Simulation summary

| Formula | Space group | Method | Formation energy [eV/atom] | observed |
|---|---|---|---|---|
| BiCa2I | R-3m | r2SCAN+rVV10 | -1.36 | - |
| yttrium oxide iodide | P4/nmm | r2SCAN+D4 | -3.04 | - |
| caesium hexafluorogermanate | Fm-3m | r2SCAN meta-GGA | -3.02 | - |
| InTi | P4/mmm | GGA-PBE | -0.16 | - |
| MgLiSb | F-43m | HSE06+D3 | -0.68 | - |
| hafnium chloronitride | R-3m | r2SCAN+D4 | -2.19 | - |
| marcasite-type osmium diphosphide | - | r2SCAN meta-GGA | -0.61 | formation enthalpy = -31.5 kcal/mol (298 K) |
| ZnK4As2 | R-3m | r2SCAN+rVV10 | -0.57 | - |
| rock-salt tin monoarsenide | - | r2SCAN+rVV10 | -0.09 | - |
| SnHgTl2Se4 | I-42m | r2SCAN+rVV10 | -0.44 | - |
| A15 Cr3Ge | - | GGA-PBEsol | -0.17 | - |
| TaSr2N3 | C2/c | r2SCAN+rVV10 | -1.40 | - |